Simulation summary

trigonal NbMo3Fe8 (P3m1, no. 156)
functional: DFT-PBEsol
remark: doubtful
a: 4.637 Å
unit-cell parameter c: 7.672 Å

rhombohedral LaScFe2O6 (R3, no. 146)
functional: DFT-r2SCAN
a: 5.420 Å
unit-cell parameter c: 13.88 Å

SrRu2SiP (I4mm), Mn substituting for Ru, 1 in 10
functional: DFT-PBEsol
a: 4.108 Å
unit-cell parameter c: 10.20 Å
average distance from the dopant site to its 4 nearest neighbors: 2.308 Å
relative variation of the volume per atom: -0.431 %

Nb3CrAl2C2 (P3m1), Zn substituting for Al (15-fold site), 1 in 8
functional: DFT-r2SCAN
a: 3.057 Å
unit-cell parameter c: 13.53 Å
average distance from the dopant site to its 15 nearest neighbors: 3.019 Å
relative variation of the volume per atom: -0.041 %

tetragonal Ba4SrAu2O8 (I4/mmm, no. 139)
functional: DFT-r2SCAN
a: 8.556 Å
unit-cell parameter c: 6.984 Å

tetragonal Sc2GaAl3N6 (P4mm, no. 99)
functional: DFT-r2SCAN
a: 3.021 Å
unit-cell parameter c: 12.65 Å

alpha-Ga2O3 (R-3c, no. 167)
functional: DFT-r2SCAN
a: 4.998 Å
unit-cell parameter c: 13.47 Å
mass density: 6.407 g/cc
mean nearest-neighbor separation: 1.932 Å
mean nearest-neighbour (NN) distance of gallium for a coordination number of 6: 2.004 Å
expt.: a = 4.98, c = 13.49 Å (corundum type), density = 6.44 g/cm³ (alpha)

monoclinic LiNbO3 (Pm, no. 6), substitutional F impurity at the O site (2-fold site), sublattice concentration 1/18
functional: DFT-r2SCAN
a: 3.926 Å
unit cell dimension b: 3.928 Å
unit-cell parameter c: 4.073 Å
⟨dNN⟩ at the dopant site: 2.029 Å
relative variation of the volume per atom: 0.301 %